HSE06+D3 run on PbBiO2Br (Cmcm) finished: net magnetic moment μ = 0.00 Bohr magnetons per atom
DFT (r2SCAN) run on cubic LiPtAl₂ (Fm-3m) finished: net magnetic moment μ = 0.00 Bohr magnetons per atom
DFT (r2SCAN) run on tetragonal Pt₃Al (P4/mbm) finished: net magnetic moment μ = 0.00 Bohr magnetons per atom
r²SCAN+rVV10 run on orthorhombic ZrSnSe₃ (Pnma) finished: net magnetic moment μ = 0.00 Bohr magnetons per atom
r²SCAN+rVV10 run on orthorhombic BiSbSe₃ finished: net magnetic moment μ = 0.00 Bohr magnetons per atom
r²SCAN+rVV10 run on trigonal SnSbTe (P3m1) finished: net magnetic moment μ = 0.00 Bohr magnetons per atom
DFT-PBEsol run on orthorhombic CaBiO₂Br (Cmmm) finished: net magnetic moment μ = 0.00 Bohr magnetons per atom
DFT (r2SCAN) run on trigonal CaBe₂P₂ (P-3m1) finished: net magnetic moment μ = 0.00 Bohr magnetons per atom
r²SCAN+D4 run on rhombohedral YBiO₃ (R-3) finished: net magnetic moment μ = 0.00 Bohr magnetons per atom
DFT (r2SCAN) run on rhombohedral Hf₃Mo₂C₄ (R-3m) finished: net magnetic moment μ = 0.00 Bohr magnetons per atom
DFT (r2SCAN) run on orthorhombic MgRhP (Pnma) finished: net magnetic moment μ = 0.00 Bohr magnetons per atom
r²SCAN+rVV10 run on tetragonal Rb₃Sr₂Pd₆Ge₆ (I4/mmm) finished: net magnetic moment μ = 0.00 Bohr magnetons per atom
DFT (r2SCAN) run on Ac2MgO4 (Cmce) finished: net magnetic moment μ = 0.00 Bohr magnetons per atom
DFT-PBE run on orthorhombic Sr₂Pt₂Cd (Immm) finished: net magnetic moment μ = 0.00 Bohr magnetons per atom
DFT (r2SCAN) run on hexagonal YNi₄Cu (P-6m2) finished: net magnetic moment μ = 0.21 Bohr magnetons per atom
DFT (r2SCAN) run on tetragonal Hf₂Te (P4/nmm) finished: net magnetic moment μ = 0.00 Bohr magnetons per atom